DFT results

MgBe4SSe4 (R3m), +3% biaxial strain in the (10-10) plane by EV93 => electron effective mass 0.44 m_0
hexagonal AsHf6Sb2 (P-62m, hexagonal) by PET-OMat-S (machine-learned potential) => mean atomic volume 21 Å³/atom
C2H9N4Te4P (Cc) by LDA => electron effective mass 0.99 m_0
tetragonal Mo5Ti3 (P4/mmm, tetragonal), +2.4% (110) biaxial strain by EAM (force field) => mean atomic volume 17 Å³/atom
rhombohedral CoRu3Sc2 (R-3m, rhombohedral), uniaxial [0001] strain of -1% by PBEsol => calculated E_gap 0.0 eV
orthorhombic AlTeZr3 (Cmcm, orthorhombic) by r²SCAN => bulk elastic modulus 81 GPa
orthorhombic strontium tin oxide (Pnma, orthorhombic) by HSE06 => electron effective mass 0.34 m_0
monoclinic CdHf4Mg3Pt6 (Pm, monoclinic) by r²SCAN => formation energy -0.9 eV per atom
monoclinic AsCuSe4 (C2/c, monoclinic) by r²SCAN => mean atomic volume 26 Å³/atom
tetragonal AlMn3V2 (P4/mmm, tetragonal) by PET-OMat-S (machine-learned potential) => mean atomic volume 12 Å³/atom
tetragonal Al2Fe5Ga (P4/mmm, tetragonal) by TM => density of states within about 0.4 eV of the Fermi energy 0.948 states/eV per atom, DOS spin polarization near EF -32.53 %, max. atomic spin moment ms 2.188 Bohr magnetons
C20H16Br4FeS8Se8 (P-1), +1% uniaxial strain along [010] by HSE06+D3(BJ) => calculated E_gap 0.0 eV
orthorhombic ordered Ba0.25Ca0.75Te (Cmmm, orthorhombic) by PBEsol => lowest optical-branch frequency at the BZ center (negative for an imaginary mode) 48.51 1/cm
Pb7STe6 (C2/m) by r²SCAN => lattice parameter a 15.15 angstrom, lattice parameter b 4.568 angstrom, unit-cell edge length c 13.68 angstrom, ρ_calc 7.928 g/cc, ⟨dNN⟩ 3.167 angstrom, conventional unit cell angle β 95.90 °
GeSeS (P2/m), on the lattice of PbSeS by r²SCAN => ⟨dNN⟩ 2.496 angstrom, avg. NN distance at the Ge site (6 neighbors) 3.032 angstrom
orthorhombic Al7As3P3Sb (Imm2, orthorhombic) by PET-OMAD-S (machine-learned potential) => formation energy -0.4 eV per atom